DFT results

DFT (r2SCAN) run on amorphous InGaZnO4, O atom (bonded to 1 In and 2 Ga; 3.44 Å from the defect) at an O vacancy holding one H (charge +1; as H on metal; the missing O was bonded to 3 In and 1 Zn; nearest metals Zn at 1.8 Å, In at 2.2 Å, In at 2.3 Å, In at 2.5 Å and Zn at 3.0 Å) (remark: not checked against measurements; a learned potential made the glass; without the cell's charged background, about 0.2 eV higher per unit of positive charge; with the core hole its sign may differ) finished: initial-state O 1s core-level shift (CLS) from the mean O binding energy in the defect-free film = -0.24 eV, initial-state oxygen 1s core-electron binding energy minus that of the same atom without the defect = 0.03 eV
DFT (r2SCAN) run on amorphous Ga-Zn oxide (Ga:Zn = 1:5), O atom (bonded to 1 Ga and 3 Zn; 2.67 Å from the defect) at an O vacancy holding one H (charge +1; as H on metal; the missing O was bonded to 1 Ga and 2 Zn; nearest metals Ga at 1.9 Å, Zn at 2.0 Å, Zn at 2.6 Å, Zn at 2.8 Å and Zn at 2.9 Å) (remark: not checked against measurements; a learned potential made the glass; includes a lasting rearrangement of the glass; without the cell's charged background, about 0.2 eV higher per unit of positive charge; with the core hole its sign may differ) finished: initial-state O 1s core-level shift (CLS) from the mean O binding energy in the defect-free film = 0.77 eV, initial-state oxygen 1s core-electron binding energy minus that of the same atom without the defect = 0.20 eV
DFT (r2SCAN) run on amorphous In-Ga-Zn-O (In:Ga:Zn = 1:3:2), O atom (bonded to 2 In and 2 Ga; 2.73 Å from the defect) at interstitial H (charge +1; as a hydroxyl; nearest metals Ga at 2.4 Å, Zn at 2.6 Å, In at 2.6 Å, Ga at 2.7 Å and Zn at 2.9 Å) (remark: not checked against measurements; a learned potential made the glass; without the cell's charged background, about 0.2 eV higher per unit of positive charge; with the core hole its sign may differ) finished: initial-state O 1s core-level shift (CLS) from the mean O binding energy in the defect-free film = 0.44 eV, initial-state oxygen 1s core-electron binding energy minus that of the same atom without the defect = 0.02 eV
DFT (r2SCAN) run on amorphous In-Ga-Zn-O (In:Ga:Zn = 4:2:3), O atom (bonded to 2 In and 1 Ga; 3.24 Å from the defect) at an O vacancy holding two H (charge +2; as one H on metal and a hydroxyl; the missing O was bonded to 2 In and 2 Ga; nearest metals Ga at 1.8 Å, Ga at 2.2 Å, In at 2.4 Å, In at 2.5 Å and Zn at 3.5 Å) (remark: not checked against measurements; a learned potential made the glass; without the cell's charged background, about 0.2 eV higher per unit of positive charge; with the core hole its sign may differ) finished: initial-state O 1s core-level shift (CLS) from the mean O binding energy in the defect-free film = -0.45 eV, initial-state oxygen 1s core-electron binding energy minus that of the same atom without the defect = 0.18 eV
DFT (r2SCAN) run on a-InGaO (In:Ga = 1:2), O atom (bonded to 2 In and 1 Ga; 3.94 Å from the defect) at interstitial H (charge +1; as a hydroxyl; nearest metals Ga at 2.3 Å, In at 2.5 Å, In at 2.5 Å, Ga at 2.7 Å and Ga at 2.9 Å) (remark: not checked against measurements; a learned potential made the glass; without the cell's charged background, about 0.2 eV higher per unit of positive charge; with the core hole its sign may differ) finished: initial-state O 1s core-level shift (CLS) from the mean O binding energy in the defect-free film = -0.31 eV, initial-state oxygen 1s core-electron binding energy minus that of the same atom without the defect = 0.16 eV
DFT (r2SCAN) run on amorphous In-Ga-Zn-O (In:Ga:Zn = 4:1:1), O atom (bonded to 2 In and 2 Zn; to 3 In without the defect; 3.58 Å from the defect) at interstitial H (charge +1; as a hydroxyl; nearest metals Zn at 2.2 Å, Zn at 2.3 Å, In at 2.7 Å, In at 2.7 Å and In at 2.8 Å) (remark: not checked against measurements; a learned potential made the glass; includes a lasting rearrangement of the glass; without the cell's charged background, about 0.2 eV higher per unit of positive charge; with the core hole its sign may differ) finished: initial-state O 1s core-level shift (CLS) from the mean O binding energy in the defect-free film = -0.28 eV, initial-state oxygen 1s core-electron binding energy minus that of the same atom without the defect = 0.35 eV
DFT (r2SCAN) run on amorphous In-Zn oxide (In:Zn = 1:2), O atom (bonded to 1 In and 3 Zn; 3.41 Å from the defect) at interstitial H (charge -1; as a hydroxyl; nearest metals Zn at 2.5 Å, Zn at 2.5 Å, Zn at 2.7 Å, In at 2.9 Å and Zn at 3.1 Å) (remark: not checked against measurements; a learned potential made the glass; it may ionize in a larger cell; metals trap two of the electrons, and in HSE06 such forms are almost never as stable as charge +1; includes a lasting rearrangement of the glass; without the cell's charged background, about 0.2 eV higher per unit of positive charge; with the core hole its sign may differ) finished: initial-state O 1s core-level shift (CLS) from the mean O binding energy in the defect-free film = -0.32 eV, initial-state oxygen 1s core-electron binding energy minus that of the same atom without the defect = -0.34 eV
DFT (r2SCAN) run on amorphous In-Ga-Zn-O (In:Ga:Zn = 2:2:1), O atom (bonded to 2 Ga and 1 Zn; 3.13 Å from the defect) at interstitial H (charge +1; as a hydroxyl; nearest metals Ga at 2.4 Å, In at 2.5 Å, Zn at 2.8 Å, Ga at 2.9 Å and In at 3.4 Å) (remark: not checked against measurements; a learned potential made the glass; without the cell's charged background, about 0.2 eV higher per unit of positive charge; with the core hole its sign may differ) finished: initial-state O 1s core-level shift (CLS) from the mean O binding energy in the defect-free film = 0.33 eV, initial-state oxygen 1s core-electron binding energy minus that of the same atom without the defect = 0.43 eV